DFT results

As measured, Zn2P2O7 (C2/c) has a formation enthalpy of -600 kcal/mol (single crystal, 298.15 K). r²SCAN gives Zn2P2O7 (P21/c) a formation energy per atom of -2.18 eV/atom.
r²SCAN predicts that RbKAl2Ge2 (P-3m1) has a magnetic moment per atom of 0.00 μB per atom.
PBE surface energies in the Wulff construction gives the L1_2-type compound Pd3Hf at a richness in hafnium of 0.79 a share of {100} facets of 12.2 % and a relative surface area of the dominant facets of 78.6 %.
r²SCAN gives UCo2GeSi (I4mm) a formation energy per atom of -0.51 eV/atom.